First-principles data

Crystal  Symmetry  System  Method  Result
MoOF4  I4, No. 79  -  DFT-r2SCAN  density 3.65 g/cc; energy relative to the most stable decomposition products 6 meV per atom; atomization energy per atom 4.61 eV atom⁻¹
(001) LiBaGaP2 surface  I-4m2, No. 119  -  DFT-r2SCAN  E_surf 0.7 J/m^2
TlBaPbBiAsF5  P3m1, No. 156  -  rev-vdW-DF2  density 6.76 g/cc; energy relative to the most stable decomposition products 64 meV per atom
Cu3VO4  Pmn2_1, No. 31  -  DFT-HSE06  net magnetization 0.0 Bohr magnetons per atom
KUS3  P6_3/mmc, No. 194  -  r²SCAN with independent particles and HSE06's gap, where absorption reaches 1 per μm  absorption onset (α = 1 μm⁻¹) 1.90 eV
NiMn3N4  I4/mmm, No. 139  -  DFT-r2SCAN  net magnetization 0.0 Bohr magnetons per atom
LaAlN2  Pna2_1, No. 33  -  DD-RSH-CAM with spin-orbit coupling  computed Eg^dir − Eg (DD-RSH-CAM) 0.08 eV
MgCuP  F-43m  -  DFT-HSE06  computed minimum direct energy gap 1.78 eV
V4O5  I4/m, No. 87  double counting: following, bands: r2scan, kelvin: 600  r²SCAN+DMFT at 600 K  resistivity change with the assumed scattering rate scaled by 0.1 7 %; DMFT power factor in the paramagnetic state at 600 K 6.1 μW/(cm K²); paramagnetic DMFT electronic thermal conductivity at 600 K 3.6 W/mK
(11-2) Cs2MgTiTe4 surface  C2/c, No. 15  -  r²SCAN+rVV10  E_surf 0.2 J/m^2
MgTiRuSi  F-43m, No. 216  -  DFT-r2SCAN  modulus of rigidity 69 GPa; Young's modulus of elasticity 182 GPa
SmNiH3  Cmcm  (001) surface  DFT-r2SCAN  workfunction 3.2 eV
Pt5Ge2  C2/c, No. 15  -  DFT-r2SCAN  intraband plasma energy at the r2SCAN level 3.36 eV; line resistivity at 8 nm linewidth and 300 K (square cross-section, r2SCAN) 44.9 micro-ohm cm; electrical resistivity due to phonon scattering at 77 K, calculated with Ziman's formula and the r2SCAN functional 8.41 micro-ohm cm; Drude relaxation time at 300 K (r2SCAN) 10.1 fs; temperature coefficient of the phonon-limited resistivity at 300 K in r2SCAN 0.349 % per K; electrical resistivity anisotropy ratio (max/min) 1.80
HgAsP  Pna2_1, No. 33  temperature: 300  DFT-r2SCAN  maximum directional lattice thermal conductivity at 300 K from the Boltzmann transport equation with r2SCAN 1.33 W/mK; isotopically pure average lattice thermal conductivity at 300 K (r2SCAN, BTE) 1.05 W/mK; relative weight of four-phonon processes in the scattering of heat-conducting phonons at 300 K (r2SCAN Boltzmann transport) 23.1 %; mean free path above which phonons carry half of the heat at 300 K (Boltzmann transport, r²SCAN) 58.4 nm; κ_lat along the a axis at 300 K from the phonon Boltzmann equation in r2SCAN 1.05 W/mK; κL along b at 300 K (r2SCAN, phonon BTE) 0.75 W/mK
Pt2Ga2O7  P2/m, No. 10  -  DFT-r2SCAN  net magnetization 0.0 Bohr magnetons per atom
CaLaGa4  P6/mmm  (10-12) surface  r²SCAN+rVV10  E_surf 1.1 J/m^2
NaCa2AlSe4  Pmn21  -  DFT-r2SCAN  formation enthalpy -1.7 eV atom⁻¹
K4Ge4TaNb3O20  P21  -  DFT-r2SCAN  density 4.09 g/cc; energy relative to the most stable decomposition products 1 meV per atom; atomization energy per atom 5.66 eV atom⁻¹
Mg4ZrN4  Cmcm  temperature: 300  Boltzmann equation in r²SCAN  r2SCAN BTE lattice thermal conductivity at 300 K, averaged over x, y and z 19.06 W/mK; smallest eigenvalue of the κL tensor at 300 K (r2SCAN-BTE) 16.35 W/mK; ratio of largest to smallest principal lattice thermal conductivity at 300 K from the phonon Boltzmann equation at the r²SCAN level 1.34; mean phonon Γ/ω (r2SCAN, 300 K) 1.0 %; relative coherence contribution to the lattice thermal conductivity at 300 K (BTE, r2SCAN) 2.35 %
Ba4Ir6O19  I23, No. 197  -  DFT-r2SCAN  ρλ product 81.8 10⁻¹⁶ Ω m²; minimum ρλ over the transport axes 81.8 10⁻¹⁶ Ω m²; ρλ along the worst axis 81.8 10⁻¹⁶ Ω m²; current spin polarization (I_maj − I_min)/(I_maj + I_min) 0.00 %
Sr3La2Ge2S4  R-3m, No. 166  -  r²SCAN+rVV10  width of the hyperbolic energy window 0.24 eV; metric chroma (C*) 15; CIE L* 59; CIELAB red–green component 6; b* 14; minimum plasma energy over polarizations 0.08 eV
In6Ga  Pbcm, No. 57  -  DFT-r2SCAN  volume per atom 25 A^3/atom
Al2SeO6  P4_2/mnm, No. 136  temperature: 300, grain: 20, mass of: Se, mass: 27.0  Boltzmann equation in r²SCAN, with Se's mass set to 27  average lattice thermal conductivity at 300 K for a grain size of 20 nm (BTE, r2SCAN, atomic mass of one element modified) 14.89 W/mK
CaGa2O4  Fd-3m, No. 227  -  DFT-HSE06  HSE06 electron DOS mass 0.32 m_e; electron Fermi-surface complexity factor calculated with the HSE06 hybrid functional 1; effective mass m* of electrons along the axis of smallest mass from the HSE06 hybrid functional 0.33 m_e; largest principal electron effective mass (HSE06) 0.33 m_e; minimum vertical separation between the two lowest conduction bands near the CBM (HSE06) 2.98 eV; assured Fermi surface complexity factor for electrons from HSE06 1
Rb4Hf4Ge3O16  Pba2, No. 32  -  r²SCANh  ε(0) 8
Lu2Ge2O7  C2/m  (110) surface  DFT-r2SCAN  E_surf 1.1 J/m^2
Be2PN3  Cmc2_1, No. 36  temperature: 300  Boltzmann equation in r²SCAN  κl,avg at T = 300 K (r²SCAN) 113.1 W/mK; smallest eigenvalue of the κL tensor at 300 K (r2SCAN-BTE) 94.06 W/mK; ratio of largest to smallest principal lattice thermal conductivity at 300 K from the phonon Boltzmann equation at the r²SCAN level 1.43; r2SCAN BTE mode-averaged phonon linewidth normalized by frequency at 300 K 0.20 %; relative coherence contribution to the lattice thermal conductivity at 300 K (BTE, r2SCAN) 0.19 %
SrHf3C2N2  R-3m, No. 166  -  DFT-HSE06  computed E_gap 0.0 eV
Y3GaN2  P6_3/mmc, No. 194  -  DFT-r2SCAN  volume per atom 18 A^3/atom
LiPd3H4  Pbam  -  anisotropic Eliashberg theory in r²SCAN  superconducting transition temperature from anisotropic Eliashberg theory with the r2SCAN functional 9.7 K
double perovskite Sr2AlNbO6  -  -  DFT-r2SCAN  bulk modulus K 185 GPa
Bi2HfO4S  P21/c  -  DFT-HSE06  computed minimum direct energy gap 2.26 eV